orthorhombic ZnFe2GeN4 in #24 was studied in r²SCAN, where its largest atom-resolved magnetic moment equals 3.29 μ_B and its saturation magnetization equals 0.00 T.
rhombohedral Fe8Si in #148 was studied in r²SCAN, where its largest atom-resolved magnetic moment equals 2.74 μ_B, its saturation magnetization equals 2.27 T, its magnitude of the spin polarization at the Fermi level equals 30 % and its lowest energy among non-FM spin configurations, referenced to FM equals 231 meV per magnetic atom.
tetragonal CuBe3O4 in #121 was studied in r2SCAN+U, where its largest atom-resolved magnetic moment equals 0.70 μ_B, its saturation magnetization equals 0.00 T and its lowest energy among non-FM spin configurations, referenced to FM equals -2 meV per magnetic atom.
Within r2SCAN+rVV10, tetragonal Ba2Zn4Mn2As2Te5 in #119 is found to have a largest atom-resolved magnetic moment of 3.97 μ_B, a saturation magnetization of 0.00 T and a lowest energy among non-FM spin configurations, referenced to FM of -426 meV per magnetic atom.
orthorhombic Sm4EuNi3C in #59 was studied in r²SCAN (remark: 4f moments left out; the magnetic order is undecided), where its largest atom-resolved magnetic moment equals 7.33 μ_B, its saturation magnetization equals 0.44 T, its magnitude of the spin polarization at the Fermi level equals 11 % and its lowest energy among non-FM spin configurations, referenced to FM equals 0.0 meV per magnetic atom.
Within r²SCAN, tetragonal Ni2NbSi in #139 (remark: the magnetic order is undecided) is found to have a largest atom-resolved magnetic moment of 0.47 μ_B, a saturation magnetization of 0.22 T, a magnitude of the spin polarization at the Fermi level of 36 % and a lowest energy among non-FM spin configurations, referenced to FM of 2 meV per magnetic atom.
ScHf7NiPd9Sn8 in R3m was studied in r²SCAN, where its largest atom-resolved magnetic moment equals 0.29 μ_B, its saturation magnetization equals 0.02 T, its magnitude of the spin polarization at the Fermi level equals 22 % and its lowest energy among non-FM spin configurations, referenced to FM equals 6 meV per magnetic atom.
Within r2SCAN+U, triclinic Ni2HfO5 in #1 is found to have a largest atom-resolved magnetic moment of 1.57 μ_B, a saturation magnetization of 0.28 T and a lowest energy among non-FM spin configurations, referenced to FM of 39 meV per magnetic atom.
Within r²SCAN, orthorhombic NaMnFeO5 in #36 is found to have a largest atom-resolved magnetic moment of 2.32 μ_B, a saturation magnetization of 0.00 T and a lowest energy among non-FM spin configurations, referenced to FM of -43 meV per magnetic atom.
tetragonal PmMn2Ge2 in #139 was studied in r²SCAN (remark: 4f moments left out), where its largest atom-resolved magnetic moment equals 3.62 μ_B, its saturation magnetization equals 0.00 T, its magnitude of the spin polarization at the Fermi level equals 0.00 % and its lowest energy among non-FM spin configurations, referenced to FM equals -71 meV per magnetic atom.
tetragonal YFeGeH in #129 was studied in r²SCAN, where its largest atom-resolved magnetic moment equals 2.70 μ_B, its saturation magnetization equals 0.00 T, its magnitude of the spin polarization at the Fermi level equals 0.00 % and its lowest energy among non-FM spin configurations, referenced to FM equals -23 meV per magnetic atom.
Within r²SCAN, monoclinic Ag2RhHfO5 in #12 is found to have a largest atom-resolved magnetic moment of 0.47 μ_B, a saturation magnetization of 0.00 T and a lowest energy among non-FM spin configurations, referenced to FM of -1 meV per magnetic atom.